formula & symmetry & system & theory & remark & result \\
\hline
B11 ZrAg & P4/nmm & - & GGA-PBEsol & - & DOS within ~0.2 eV of E$_{F}$ 0.558 states/eV per atom; mean magnitude of the group velocity on the Fermi surface 4.963 10⁵ m/s \\
TaN & - & (11-20) film, about 9 Å thick & GGA-PBEsol & - & DOS within ~0.2 eV of E$_{F}$ 0.530 states/eV per atom \\
χ-WCo$_{3}$ & - & - & r²SCAN & - & DOS within ~0.2 eV of E$_{F}$ 0.598 states/eV per atom; spin polarization near E$_{F}$ 19.31 %; highest spin magnetic moment among all atomic sites 0.763 μ_B \\
Heusler VMn$_{2}$Al & - & (110) face, 8.1 Å thick & DFT-LDA & doubtful & DOS within ~0.2 eV of E$_{F}$ 1.022 states/eV per atom; spin polarization near E$_{F}$ -36.91 %; highest spin magnetic moment among all atomic sites 2.032 μ_B \\
fcc Fe & - & (001) face, 5.2 Å thick & PW91 & not the ground state & DOS within ~0.2 eV of E$_{F}$ 0.985 states/eV per atom; spin polarization near E$_{F}$ -49.15 %; highest spin magnetic moment among all atomic sites 2.716 μ_B \\
Ni$_{3}$P$_{2}$Cl$_{2}$ & C2/m & (010) face, 4.7 Å thick & GGA-PBE & - & DOS within ~0.2 eV of E$_{F}$ 0.824 states/eV per atom \\
CdAl$_{5}$ & P2/m & (001) face, 7.2 Å thick & GGA-PBE & - & DOS within ~0.2 eV of E$_{F}$ 0.465 states/eV per atom \\
delta-WN & P-6m2 & - & DFT-LDA & - & DOS within ~0.2 eV of E$_{F}$ 0.498 states/eV per atom; mean magnitude of the group velocity on the Fermi surface 7.247 10⁵ m/s \\
VMoH & Cm & (010) face, 4.7 Å thick & GGA-PBE & - & DOS within ~0.2 eV of E$_{F}$ 0.888 states/eV per atom \\
TiWC & P3m1 & (11-20) face, 6.0 Å thick & GGA-PBE & - & DOS within ~0.2 eV of E$_{F}$ 0.868 states/eV per atom \\
Pt$_{3}$Hg & Pm-3m & (111) face, 4.6 Å thick & optB88-vdW & doubtful & DOS within ~0.2 eV of E$_{F}$ 1.318 states/eV per atom \\
Th & Fm-3m & (110) surface, 8.8 Å film & r2SCAN+SOC & - & DOS within ~0.2 eV of E$_{F}$ 1.406 states/eV per atom \\
CoNiAl$_{2}$ & P4/mmm & (110) face, 8.0 Å thick & GGA-PBEsol & - & DOS within ~0.2 eV of E$_{F}$ 0.626 states/eV per atom \\
PdNiGeSi & Pmn2$_{1}$ & (010) face, 17.2 Å thick & GGA-PBE & - & DOS within ~0.2 eV of E$_{F}$ 0.426 states/eV per atom \\
LuOs$_{2}$Si$_{2}$ & I4/mmm & (100) face, 6.2 Å thick & r2SCAN+rVV10 & - & DOS within ~0.2 eV of E$_{F}$ 0.683 states/eV per atom \\
CaMnSi & P4/nmm & (100) face, 7.9 Å thick & GGA-PBE & - & DOS within ~0.2 eV of E$_{F}$ 0.578 states/eV per atom; spin polarization near E$_{F}$ 5.92 %; highest spin magnetic moment among all atomic sites 2.667 μ_B \\
CoPtAuCu & Pmm2 & (110) surface, 6.7 Å film & GGA-PBE & doubtful & DOS within ~0.2 eV of E$_{F}$ 0.998 states/eV per atom; spin polarization near E$_{F}$ -56.28 % \\
PdNiSi$_{2}$ & Pmm2 & (110) face, 4.6 Å thick & DFT-LDA & - & DOS within ~0.2 eV of E$_{F}$ 0.284 states/eV per atom \\
In$_{3}$Ga$_{2}$Te$_{3}$Se$_{2}$ & C2/m & - & GGA-PBE & - & DOS within ~0.2 eV of E$_{F}$ 0.434 states/eV per atom \\
Be$_{3}$Ni & I4/mmm & (100) face, 9.4 Å thick & r²SCAN & - & DOS within ~0.2 eV of E$_{F}$ 0.268 states/eV per atom \\
fcc La & - & - & DFT-LDA & - & DOS within ~0.2 eV of E$_{F}$ 1.714 states/eV per atom; mean magnitude of the group velocity on the Fermi surface 4.270 10⁵ m/s \\
Ti$_{2}$VCN$_{2}$ & Immm & (010) face, 4.2 Å thick & DFT-LDA & - & DOS within ~0.2 eV of E$_{F}$ 0.493 states/eV per atom \\
Co$_{2}$NiSi$_{6}$ & P-3m1 & - & DFT-LDA & - & DOS within ~0.2 eV of E$_{F}$ 0.228 states/eV per atom \\
face-centered cubic Cs & - & (110) face, 8.1 Å thick & PBE+D3(BJ) & - & DOS within ~0.2 eV of E$_{F}$ 1.194 states/eV per atom \\
Pd$_{5}$Cu$_{2}$ & C2/m & - & GGA-PBEsol & - & DOS within ~0.2 eV of E$_{F}$ 1.266 states/eV per atom \\
W & Im-3m & - & GGA-PBEsol & - & DOS within ~0.2 eV of E$_{F}$ 0.453 states/eV per atom; mean magnitude of the group velocity on the Fermi surface 8.196 10⁵ m/s \\
NbW$_{2}$S$_{5}$Se & Cm & 2D form, number of layers: 1 & PBE+D3(BJ) & - & DOS within ~0.2 eV of E$_{F}$ 0.387 states/eV per atom \\
NiCuSe2S2 & P2/m & (110) surface, 8.7 Å film & GGA-PBEsol & - & DOS within ~0.2 eV of E$_{F}$ 0.584 states/eV per atom \\
TlIn & R-3m & (11-20) surface, 7.0 Å film & LDA (VWN) & - & DOS within ~0.2 eV of E$_{F}$ 0.514 states/eV per atom \\
alpha-MoSi$_{2}$ & I4/mmm & - & GGA-PBE & - & DOS within ~0.2 eV of E$_{F}$ 0.088 states/eV per atom \\
ZrTiSi2 & Pmn21 & (100) surface, 3.7 Å film & WC & - & DOS within ~0.2 eV of E$_{F}$ 0.734 states/eV per atom \\
NiCu2Al & F-43m & - & GGA-PBE & - & DOS within ~0.2 eV of E$_{F}$ 0.394 states/eV per atom; mean magnitude of the group velocity on the Fermi surface 8.194 10⁵ m/s \\